With HSE06, we obtain for HfNb3O6 (R-3, no. 148) a calculated minimum direct band gap of 2.23 eV.
With HSE06, we obtain for Bi2Ta3Nb3S12 (P321) a calculated minimum direct band gap of 0.14 eV, a density of 6.58 g/cm3 and an E_compound − E_competing phases of 3 meV/atom.
Calculations on CuAu-ordered copper indium sulfide (P-4m2, no. 115) with HSE06 yield a calculated minimum direct band gap of 1.20 eV, a density of 4.68 g/cm3 and an E_compound − E_competing phases of -80 meV/atom. Measurements on CuInS2 (chalcopyrite, I-42d) find a band gap of 1.53 eV and a density of 4.75 g/cm³.
With HSE06, we obtain for K2CdSnTeSeS2 (Cm, no. 8) a calculated minimum direct band gap of 2.75 eV, a calculated E_g^SOC of 2.67 eV, a density of 4.03 g/cm3 and an E_compound − E_competing phases of 32 meV/atom.
With r2SCAN, we obtain for stannic oxide (Pbca, no. 61) a calculated minimum direct band gap of 2.02 eV. Experiment gives SnO2 (P42/mnm) a band gap of 3.5 eV (n-type electrode).
Calculations on hafnia (R-3, no. 148) with HSE06+D3 yield a calculated minimum direct band gap of 6.21 eV, a density of 9.59 g/cm3 and an E_compound − E_competing phases of 156 meV/atom. As measured, HfO2 (phase not stated) has a smallest direct gap of 5.9 eV. As measured, HfO2 (tetragonal, P42/nmc) has a density of 10.01 g/cm³ (high-temperature phase).
With HSE06, we obtain for luzonite-type InGa3As4 a calculated minimum direct band gap of 1.00 eV. In the lab, In0.25Ga0.75As (alloy, F-43m) shows a band gap of 1.18 eV (film, strained on GaAs, optical measurement).
With r2SCAN+rVV10, we obtain for BaSrPH (P21/c, no. 14) a calculated minimum direct band gap of 1.81 eV.
With HSE06, we obtain for SmYbHf2Si8C3N11 (P1, no. 1) (remark: 4f levels left out) a calculated minimum direct band gap of 2.16 eV.
With HSE06, we obtain for LaZnPO (R-3m) a calculated minimum direct band gap of 1.99 eV, a density of 5.64 g/cm3 and an E_compound − E_competing phases of -106 meV/atom. As measured, LaZnPO (P4/nmm) has a band gap of 1.5 eV (approximate).
Calculations on ScHf4Ir3Pt2Sn2Bi2Te (Cm, no. 8) with HSE06 yield a calculated minimum direct band gap of 0.72 eV.
With r2SCAN, we obtain for Co2Sn3Te3 (R-3) a calculated minimum direct band gap of 0.33 eV.
Calculations on AcPaO4 (R-3m, no. 166) with HSE06 yield a calculated minimum direct band gap of 5.15 eV.
With HSE06, we obtain for InGa5N6 (R3) a calculated minimum direct band gap of 2.61 eV, a density of 6.32 g/cm3 and an E_compound − E_competing phases of 39 meV/atom.
With HSE06, we obtain for Na9RhSi6O18 (Pc, no. 7) a calculated minimum direct band gap of 4.00 eV and a calculated E_g^SOC of 3.99 eV.
Calculations on zinc cyanamide (I-4m2, no. 119) with HSE06 yield a calculated minimum direct band gap of 4.99 eV.
With HSE06+D3, we obtain for CdI2-type silicon disulfide a calculated minimum direct band gap of 2.89 eV, a density of 2.97 g/cm3 and an E_compound − E_competing phases of 39 meV/atom. In experiments on SiS2 (orthorhombic, Ibam), the density is 2.02 g/cm³.
With HSE06, we obtain for BaTiO(TeO3)2 (Ama2, no. 40) a calculated minimum direct band gap of 3.29 eV.
With r2SCAN+rVV10, we obtain for SrSe3 (P42/ncm, no. 138) a calculated minimum direct band gap of 1.27 eV.
With HSE06, we obtain for Ca2AlTaO6 (P21/c, no. 14) a calculated minimum direct band gap of 5.97 eV.
Calculations on Be3SiAs2Se2 (P-4m2, no. 115) with HSE06 yield a calculated minimum direct band gap of 1.93 eV and a calculated E_g^SOC of 1.82 eV.
With HSE06, we obtain for Li2PbSiTe4 (I-42m, no. 121) a calculated minimum direct band gap of 1.53 eV.
With HSE06, we obtain for GaGeAsSe (P63mc, no. 186) a calculated minimum direct band gap of 1.47 eV and a calculated E_g^SOC of 1.07 eV.
Calculations on Ca3Ga4O9 (Cmm2) with HSE06 yield a calculated minimum direct band gap of 4.43 eV.
With HSE06, we obtain for CaPt3O6 (Immm) a calculated minimum direct band gap of 0.61 eV.
Calculations on sodium fluoroberyllate (Cmcm, no. 63) with r2SCAN yield a calculated minimum direct band gap of 7.58 eV.
Calculations on arsenopyrite-type FeAsSe with HSE06 yield a calculated minimum direct band gap of 1.30 eV. Experiment gives it a band gap of 0.6 eV (arsenopyrite type, ceramic, thermal gap, from data at 600-900 K, resistivity versus temperature).
With r2SCAN, we obtain for ScHSe (P-6m2, no. 187) a calculated minimum direct band gap of 1.07 eV.
Calculations on Ag2Nb3S5F (P63cm, no. 185) with HSE06 yield a calculated minimum direct band gap of 1.56 eV and a calculated E_g^SOC of 0.67 eV.
Calculations on yttrium tungstate (P42/ncm, no. 138) with r2SCAN0 yield a calculated minimum direct band gap of 6.97 eV, a density of 5.51 g/cm3 and an E_compound − E_competing phases of 38 meV/atom. Measurements on Y2W3O12 (Pbcn) find a density of 4.4 g/cm³.
With HSE06, we obtain for TlAuGeTe3 (I422, no. 97) a calculated minimum direct band gap of 1.11 eV and a calculated E_g^SOC of 0.92 eV.
With HSE06, we obtain for potassium thioantimonite (P213, no. 198) a calculated minimum direct band gap of 3.65 eV.